{"formula": "2×1-reconstructed Si0.5Ge0.5(100) surface, one H per dimer atom, after 4.9 H per square nanometre are replaced by I", "case": "removal of one surface atom as GeI(g), 1.23 nm² cell", "xc": "RPBE//r²SCAN+rVV10", "remark": "not checked against measurements; an upper bound; one random arrangement of the alloy", "removal energy (at the easiest site found, with any ligands taken from the surface) [eV]": 3.24}
{"formula": "intermediate in the gas-phase ligand-exchange reaction AlF3 + TiCl4 → AlClF2 + TiCl3F", "case": "singlet, with both the old and the new bonds", "xc": "ωB97X-D3(BJ)", "entropy at 298 K and 1 bar relative to the separated reactants [J/(mol K)]": -148.5, "total Hirshfeld charge on the first reactant's atoms [e]": -0.16}
{"formula": "parallel-plate capacitor of wurtzite-type Al0.86Sc0.14N(0001) with both Pt(111) plates grounded", "case": "8 cation planes thick, ordered alloy with zigzag chains of the rarer cation, fcc Pt strained to fit the film, abrupt single-domain model", "xc": "r²SCAN+rVV10", "remark": "the same calculation in HSE06 missed its lab check", "electron barrier (interface that the polarization points away from) [eV]": 2.43, "electron barrier (interface that the polarization points toward) [eV]": 2.66, "hole barrier (interface that the polarization points away from) [eV]": 1.51, "hole barrier (interface that the polarization points toward) [eV]": 1.28}
{"formula": "intermediate in the aqueous oxidation of the Si-Si bond of SiH(OH)2-SiH3 (a cluster model of silicon) by peracetic acid", "case": "3 further explicit waters, etchant at 1 mol/L, multistep oxidation; at this point: adduct", "xc": "B3LYP-D4/C-PCM", "Si-Si distance (bond to the leaving group) [Å]": 2.393}
{"formula": "the gas-phase reaction Ru(C2H5)Cp(CO) + Si(OH)(NH2)3 → RuH(OSi(NH2)3)(C2H5)Cp(CO)", "case": "second reactant: a molecular model of a silanol on nitride; surface modeled: silicon nitride", "xc": "transition-state theory with Eckart tunneling on r²SCAN-D4//ωB97X-D3(BJ)", "remark": "not checked against measurements", "log10 of the rate constant in cm³ molecule⁻¹ s⁻¹ (100 °C, high-pressure limit)": -24.7, "log10 of the rate constant in cm³ molecule⁻¹ s⁻¹ (200 °C, high-pressure limit)": -23.0, "log10 of the rate constant in cm³ molecule⁻¹ s⁻¹ (300 °C, high-pressure limit)": -21.8, "log10 of the rate constant in cm³ molecule⁻¹ s⁻¹ (400 °C, high-pressure limit)": -20.9}
{"formula": "an isolated pair of neutral Ca and Se atoms", "case": "lowest electronic state found, relative to the separate atoms", "xc": "scalar-relativistic Hartree-Fock", "remark": "not checked against measurements", "interaction energy (0.25 Å apart) [eV]": 7505.9, "interaction energy (0.3 Å apart) [eV]": 4883.0, "interaction energy (0.35 Å apart) [eV]": 3365.4, "interaction energy (0.4 Å apart) [eV]": 2424.2, "interaction energy (0.45 Å apart) [eV]": 1736.1, "interaction energy (0.5 Å apart) [eV]": 1247.2}
{"formula": "reaction RuF2Cl2(g) + e⁻ → RuF2Cl⁺(g) + Cl(g) + 2e⁻", "xc": "PBE0-D3(BJ)//ωB97X-D3(BJ)", "remark": "not checked against measurements; a ground state's spin is unsure", "thermochemical threshold energy at 0 K [eV]": 12.38}
{"formula": "O vacancy near the SiO2/Si3N4 interface", "case": "0.4 Å into the amorphous Si3N4 from interface 2, at a site bonded to 2 Si", "xc": "HSE06 hybrid DFT", "remark": "one site in one model; shallow levels aren't counted", "stable charge with the Fermi level at the VBM of amorphous Si3N4 [e]": 2, "stable charge with the Fermi level at the CBM of amorphous Si3N4 [e]": 0.00}
{"formula": "Ge-substituted 4H-SiC (P63mc, 2.08% of C atoms replaced, dopant density 1.0×10²¹ cm⁻³)", "case": "periodic array of neutral dopants, site beside 4 Si (quasi-cubic), at the undoped r2SCAN lattice, site symmetry 3m, no spin-orbit coupling", "xc": "LAK on r²SCAN geometries", "remark": "not checked against measurements; another form is close in energy, and other methods may prefer it", "shift of the valence band edge on doping (aligned at the host's cores) [eV]": 0.361, "spectral weight kept by the valence band edge [%]": 51, "share of the valence band edge on Ge [%]": 19, "shift of the conduction band edge on doping (aligned at the host's cores) [eV]": 0.007, "spectral weight kept by the conduction band edge [%]": 98, "share of the conduction band edge on Ge [%]": 1.2}
{"formula": "gaseous MoOCl(OtBu)", "case": "name: (tert-butoxo)chlorooxomolybdenum", "xc": "ωB97M-V//ωB97X-D3(BJ)", "remark": "not checked against measurements", "vertical ionization energy [eV]": 8.47, "adiabatic ionization energy [eV]": 7.99, "vertical electron affinity [eV]": 1.40, "adiabatic electron affinity [eV]": 1.60, "anion vertical detachment energy [eV]": 1.75}
{"formula": "amorphous In-Ga-Zn oxide (In:Ga:Zn = 1:2:1)", "case": "O atom (bonded to 2 In and 1 Ga at 1.86 to 2.08 Å), defect-free, quenched sample 2", "xc": "HSE06 on r²SCAN geometries", "remark": "such values missed their lab check; a learned potential made the glass", "quadrupole coupling C_Q of ¹⁷O [MHz]": 4.83}
{"formula": "polar orthorhombic hafnium(IV) oxide", "sg": "Pca2_1", "case": "hafnium-site potassium", "xc": "r²SCAN with HSE06 band edges + a polaron self-interaction correction", "remark": "a charge may not be stable; such peaks were too low in GaN", "emission peak if radiative (electron capture at charge -2) [eV]": 2.85}
{"formula": "perovskite-phase SrTiO3 with 1 magnesium and 2 tantalum co-substituted for titanium in every 8 formula units", "case": "lowest arrangement found, stress-free, space group P1, pseudocubic axes a ≤ b ≤ c, single domain at 0 K and fixed strain", "xc": "DFT (PBEsol)", "remark": "the same calculation in r2SCAN+rVV10 missed its lab check; seems to include a switch that may be irreversible; the cell is polar, so this may be a frozen ferroelectric's response; its symmetry isn't settled; omits the quantum motion that keeps real SrTiO3 non-polar", "permittivity between fields of ±1 MV/cm (along a)": 167, "polarization induced by 1 MV/cm (along a, in the stiffer sense) [μC/cm²]": 9.98, "energy density stored at 1 MV/cm (along a, in the stiffer sense) [J/cm³]": 4.03, "polarization induced by 1 MV/cm (along a, in the softer sense) [μC/cm²]": 19.47, "energy density stored at 1 MV/cm (along a, in the softer sense) [J/cm³]": 3.94}
{"formula": "InAl7N8", "sg": "Cm", "case": "La on In's site, an ordered alloy", "xc": "HSE06 hybrid DFT", "distance from the La atom to its nearest neighbour, N (charge +1) [Å]": 2.23, "displacement of the La atom from the lattice site (charge +1) [Å]": 0.18, "distance from the La atom to its nearest neighbour, N (charge 0) [Å]": 2.25, "displacement of the La atom from the lattice site (charge 0) [Å]": 0.04}
{"formula": "oxidative addition RhCl(PF3)(g) + CH3CH2I(g) → Rh(C2H5)ClI(PF3)(g)", "xc": "transition-state theory with Eckart tunneling on ωB97M-V//ωB97X-D3(BJ)", "remark": "this method missed its lab check on rates; needs a change of spin, so may be far slower; overstated, as the saddle lies below the reactants; may be far slower at low pressure; backside and radical paths weren't searched", "log10 of the reaction probability per collision (100 °C, singlet path, high-pressure limit)": -2.0, "log10 of the reaction probability per collision (200 °C, singlet path, high-pressure limit)": -2.9, "log10 of the reaction probability per collision (300 °C, singlet path, high-pressure limit)": -3.5, "log10 of the reaction probability per collision (400 °C, singlet path, high-pressure limit)": -3.9}
{"formula": "breakup of surface-bound Ru(PF3) into surface-bound Ru and PF3 fragments on (0001)-oriented ruthenium predosed with phosphorus to a surface density of 5.9 atoms/nm²", "case": "1.02 nm² cell", "xc": "harmonic transition-state theory on RPBE//rev-vdW-DF2", "remark": "the surface itself rearranges; an adsorbed state may be short-lived; the barrier may be too low, as DFT didn't follow the whole path", "log10 of the backward rate constant in s⁻¹ (300 °C, per site at unit coverages)": 9.0}
{"formula": "rutile SnO2", "sg": "P42/mnm", "case": "F on O's site next to N on O's site, in its lowest form at each charge", "xc": "r2SCAN meta-GGA", "remark": "not checked against measurements", "relaxation volume (charge +1, Fermi level at the valence band top) [Å³]": 3.5, "relaxation volume (charge +1, Fermi level at the conduction band bottom) [Å³]": 12.1}
{"formula": "WOF(a) → WF(a) + O(a) on the Si-terminated (112) face of the tetragonal polymorph of WSi2", "xc": "harmonic transition-state theory on r²SCAN+rVV10//rev-vdW-DF2", "remark": "the same calculation in rev-vdW-DF2 missed its lab check on barriers", "log10 of the forward rate constant in s⁻¹ (200 °C)": -1.7, "log10 of the forward rate constant in s⁻¹ (300 °C)": 0.9, "log10 of the forward rate constant in s⁻¹ (400 °C)": 2.8}
{"formula": "iridium", "sg": "Fm-3m", "case": "B_i diffusion", "xc": "PBEsol on rescaled r²SCAN geometries", "remark": "the same calculation in r2SCAN missed its lab check on diffusivities", "migration barrier for diffusion in three dimensions (without zero-point energy) [eV]": 2.43, "migration barrier for diffusion in three dimensions (with zero-point energy from r2SCAN) [eV]": 2.40}
{"formula": "monoclinic (P21/c) ZrO2 with N on 3.12% of the anion sites and H on 3.12% of the anion sites", "case": "stress-free, Zr32O60N2H2 cell", "xc": "DFT-LDA", "remark": "not checked against measurements", "mean optical permittivity": 5.43}
{"formula": "SiH3CH3(a) → SiH2CH3(a) + H(a) on the Si-terminated (10-12) face of TaSi2", "xc": "optB88-vdW//rev-vdW-DF2", "remark": "the same calculation in rev-vdW-DF2 missed its lab check; a reactant or product has no intact minimum", "energy of the transition state relative to the gas-phase reactant [eV]": -0.59}
{"formula": "amorphous Si3N4 with surface densities of 4.3 NH2 and 4.3 NH per nm²", "case": "reaction N-H* + HfCl4 → N-HfCl3* + HCl at a full inhibitor layer of CF3COOH (bound by CF3COOH + NH2* → C2O2F3* + NH3; 3.4 per nm²), 1.16 nm² cell", "xc": "HSE06-D3(BJ)//r²SCAN+rVV10", "remark": "not checked against measurements; its edge-sharing tetrahedra may be unusually reactive; one patch of a glass that a learned potential made; the slab has a lower form", "reaction energy (from the separated reactants to the adsorbed products) [eV]": 0.23, "reaction energy (from the separated reactants to the separated products) [eV]": 0.11}
{"formula": "amorphous SiO2 surface bearing 4.1 OH groups per nm²", "case": "reaction MoOF4 → MoOF3* + F* at a full inhibitor layer of bis(dimethylamino)dimethylsilane (bound by SiMe2(NMe2)2 + H* → SiC4H12N* + C2H7N; 2.1 per nm²), less one molecule per cell,, 1.45 nm² cell", "xc": "r²SCAN+rVV10", "remark": "one patch of a glass that a learned potential made; the reference layer relaxed to a lower form; the slab has a lower form", "reacting Mo-O distance at the transition state [Å]": 1.93, "reacting F-Si distance at the transition state [Å]": 1.65, "reacting Mo-F distance at the transition state [Å]": 2.41, "reacting O-Si distance at the transition state [Å]": 2.38}
{"formula": "amorphous multicomponent oxide with In, Ga and Zn cations in a mole ratio of 5:1:6", "case": "Zn atom (bonded to 4 O at 1.95 to 2.10 Å), defect-free, quenched sample 2", "xc": "r²SCAN with semicore states", "remark": "such values missed their lab check; a learned potential made the glass", "quadrupole coupling C_Q of ⁶⁷Zn [MHz]": -23.2}
{"formula": "wurtzite aluminium nitride", "case": "boron interstitial, charge +3", "xc": "r2SCAN meta-GGA", "on-site force constant of B (softest direction) [eV/Å²]": 15.7, "on-site force constant of B (intermediate direction) [eV/Å²]": 33.9, "on-site force constant of B (stiffest direction) [eV/Å²]": 33.9}
{"formula": "CuAu-I ordered In0.5Ga0.5As", "sg": "P-4m2", "case": "phosphorus interstitial, an ordered alloy, in the lowest form on its migration path", "xc": "r2SCAN meta-GGA", "remark": "a rival form or path lies close; not checked against measurements", "relaxation volume (charge +1, Fermi level at the valence band top) [Å³]": 27.6, "relaxation volume (charge +1, Fermi level at the conduction band bottom) [Å³]": 43.0}
{"formula": "Sn substituting for Co at the Σ11 (113)[1-10] symmetric tilt grain boundary in fluorite CoSi2", "case": "1.07 solute atoms per nm²", "xc": "r2SCAN meta-GGA", "remark": "not checked against measurements", "segregation energy from the same sort of site in bulk CoSi2 (negative if bound) (most stable site) [eV]": -0.96}
{"formula": "bare Cu(111)", "case": "reaction Hf(NMe2)4 → C8H23HfN4* + H* (by C-H scission; Hf(NMe2)4 = tetrakis(dimethylamido)hafnium) at a full inhibitor layer of butanethiol (bound by BuSH → C4H9S* + ½ H2; 6.1 per nm²), less one molecule per cell,, 1.48 nm² cell, gas at 10 Pa", "xc": "transition-state theory on optB88-vdW//r²SCAN+rVV10", "remark": "not checked against measurements; a higher saddle may lie on the way; a product has no bond to the surface, and might desorb; with estimated vibrations", "log10 of the net rate per site in s⁻¹, ignoring competing reactions (150 °C)": -28.9, "log10 of the net rate per site in s⁻¹, ignoring competing reactions (250 °C)": -24.4, "log10 of the net rate per site in s⁻¹, ignoring competing reactions (350 °C)": -21.3}
{"formula": "gaseous IrCp(N2)", "case": "name: (cyclopentadienyl)(dinitrogen)iridium", "xc": "ωB97M-V//ωB97X-D3(BJ)", "Ir 5d share of the orbital emptied by vertical ionization [%]": 35, "C 2p share of the orbital emptied by vertical ionization [%]": 31, "Ir 6s share of the orbital emptied by vertical ionization [%]": 24, "N 2p share of the orbital emptied by vertical ionization [%]": 5, "share of the orbital emptied by vertical ionization that lies outside the free atoms' occupied shells [%]": 5, "root-mean-square radius of the orbital emptied by vertical ionization [Å]": 1.9}
{"formula": "H_i near the a-HfO2/a-InGaZnO4 interface", "case": "5.8 Å into the amorphous InGaZnO4 from interface 1, bonded to 1 O at charge +1, bonded to 1 Ga + 1 In + 1 Zn at charge -1", "xc": "HSE06 hybrid DFT", "remark": "one site in one model; one charge is only metastable; the glass itself may hold the carrier; this method missed its lab check", "transition level above valence band of amorphous InGaZnO4 (+1/-1) [eV]": 3.42, "transition level below conduction band of amorphous InGaZnO4 (+1/-1) [eV]": -0.79, "transition level above valence band of amorphous HfO2 (+1/-1) [eV]": 3.18, "transition level below conduction band of amorphous HfO2 (+1/-1) [eV]": 2.38}
{"formula": "hydrolysis of the Si–H bond of the silicon cluster model SiH2(SiH3)-H in water", "case": "3 further explicit waters, in pure water, direct path with no adduct", "xc": "PBE0-D3(BJ)/SMD//B3LYP-D4", "remark": "this method missed its lab check", "Gibbs energy of the reactant complex relative to the separated reactants (25 °C) [kJ/mol]": 18.6, "Gibbs energy of the transition state relative to the separated reactants (Si-O forms, Si-H breaks and 4 H transfers, 25 °C) [kJ/mol]": 119.1, "Gibbs energy of the product complex relative to the separated reactants (25 °C) [kJ/mol]": -27.9}
{"formula": "formation of [Ga(OH)3(OOH)]⁻ and NH3 from [Ga(OH)3(NH2)]⁻ and H2O2 in aqueous solution", "case": "undissociated molecules at 1 mol/L in pure water, no explicit solvent", "xc": "DLPNO-CCSD(T)/CBS//B3LYP-D4 plus ωB97M-V/SMD solvation", "remark": "checked against only a few measurements", "Gibbs energy of reaction at 25 °C [kJ/mol]": -46.6}